Simulation summary

We ran r2SCAN on defect chalcopyrite zinc gallium selenide and found that its Zn c-axis RMS displacement at 298 K is 0.115 angstrom, its u_rms of Zn perpendicular to c at 298 K is 0.110 angstrom, its Ga c-axis RMS displacement at 298 K is 0.096 angstrom, its u_rms of Ga perpendicular to c at 298 K is 0.101 angstrom, its Se c-axis RMS displacement at 298 K is 0.098 angstrom and its u_rms of Se perpendicular to c at 298 K is 0.098 angstrom.
We ran r2SCAN on tetragonal thulium pyrogermanate and found that its Tm c-axis RMS displacement at 298 K is 0.063 angstrom, its u_rms of Tm perpendicular to c at 298 K is 0.063 angstrom, its Ge c-axis RMS displacement at 298 K is 0.068 angstrom, its u_rms of Ge perpendicular to c at 298 K is 0.060 angstrom, its O c-axis RMS displacement at 298 K is 0.086 angstrom and its u_rms of O perpendicular to c at 298 K is 0.088 angstrom.
We ran r2SCAN+U on Na2CrF4 (P21/c) and found that its rms displacement of F along the a axis at 298 K is 0.122 angstrom, its r.m.s. amplitude of vibration of fluorine parallel to the b axis at 298 K is 0.123 angstrom and its F c-axis RMS displacement at 298 K is 0.119 angstrom.
When Mg(NO3)2·2H2O (P21/c) is calculated with r2SCAN+rVV10, the rms displacement of H along the a axis at 298 K is 0.196 angstrom, the r.m.s. amplitude of vibration of hydrogen parallel to the b axis at 298 K is 0.214 angstrom, the H c-axis RMS displacement at 298 K is 0.211 angstrom, the rms displacement of O along the a axis at 298 K is 0.120 angstrom, the r.m.s. amplitude of vibration of oxygen parallel to the b axis at 298 K is 0.147 angstrom and the O c-axis RMS displacement at 298 K is 0.128 angstrom.
When lithium gadolinium tetraphosphate (C2/c) is calculated with r2SCAN, the rms displacement of P along the a axis at 298 K is 0.073 angstrom, the r.m.s. amplitude of vibration of phosphorus parallel to the b axis at 298 K is 0.076 angstrom, the P c-axis RMS displacement at 298 K is 0.080 angstrom, the rms displacement of O along the a axis at 298 K is 0.101 angstrom, the r.m.s. amplitude of vibration of oxygen parallel to the b axis at 298 K is 0.099 angstrom and the O c-axis RMS displacement at 298 K is 0.101 angstrom.
We ran r2SCAN on Mn3AlB4 (Pmmm) and found that its rms displacement of Mn along the a axis at 298 K is 0.059 angstrom, its r.m.s. amplitude of vibration of manganese parallel to the b axis at 298 K is 0.057 angstrom, its Mn c-axis RMS displacement at 298 K is 0.058 angstrom, its rms displacement of Al along the a axis at 298 K is 0.072 angstrom, its r.m.s. amplitude of vibration of aluminum parallel to the b axis at 298 K is 0.071 angstrom and its Al c-axis RMS displacement at 298 K is 0.056 angstrom.
We ran r2SCAN on ScB4 (P4/mbm) and found that its Sc c-axis RMS displacement at 298 K is 0.095 angstrom, its u_rms of Sc perpendicular to c at 298 K is 0.080 angstrom, its B c-axis RMS displacement at 298 K is 0.072 angstrom and its u_rms of B perpendicular to c at 298 K is 0.063 angstrom.
We ran r2SCAN on BaPtSn3 (I4mm) and found that its Ba c-axis RMS displacement at 298 K is 0.103 angstrom, its u_rms of Ba perpendicular to c at 298 K is 0.105 angstrom, its Pt c-axis RMS displacement at 298 K is 0.087 angstrom, its u_rms of Pt perpendicular to c at 298 K is 0.092 angstrom, its Sn c-axis RMS displacement at 298 K is 0.093 angstrom and its u_rms of Sn perpendicular to c at 298 K is 0.096 angstrom.
We ran r2SCAN on Sr3CdIrO6 (R-3c) and found that its O c-axis RMS displacement at 298 K is 0.083 angstrom and its u_rms of O perpendicular to c at 298 K is 0.086 angstrom.
When CsYZnTe3 (Cmcm) is calculated with r2SCAN+rVV10, the rms displacement of Zn along the a axis at 298 K is 0.130 angstrom, the r.m.s. amplitude of vibration of zinc parallel to the b axis at 298 K is 0.148 angstrom, the Zn c-axis RMS displacement at 298 K is 0.118 angstrom, the rms displacement of Te along the a axis at 298 K is 0.111 angstrom, the r.m.s. amplitude of vibration of tellurium parallel to the b axis at 298 K is 0.123 angstrom and the Te c-axis RMS displacement at 298 K is 0.113 angstrom.
When scandium(III) telluride (C2/m) is calculated with r2SCAN+rVV10, the rms displacement of Sc along the a axis at 298 K is 0.102 angstrom, the r.m.s. amplitude of vibration of scandium parallel to the b axis at 298 K is 0.101 angstrom, the Sc c-axis RMS displacement at 298 K is 0.109 angstrom, the rms displacement of Te along the a axis at 298 K is 0.099 angstrom, the r.m.s. amplitude of vibration of tellurium parallel to the b axis at 298 K is 0.098 angstrom and the Te c-axis RMS displacement at 298 K is 0.101 angstrom.
We ran r2SCAN on lutetium pyrosilicate (P21/c) and found that its rms displacement of Lu along the a axis at 298 K is 0.073 angstrom, its r.m.s. amplitude of vibration of lutetium parallel to the b axis at 298 K is 0.061 angstrom, its Lu c-axis RMS displacement at 298 K is 0.063 angstrom, its rms displacement of Si along the a axis at 298 K is 0.059 angstrom, its r.m.s. amplitude of vibration of silicon parallel to the b axis at 298 K is 0.061 angstrom and its Si c-axis RMS displacement at 298 K is 0.064 angstrom.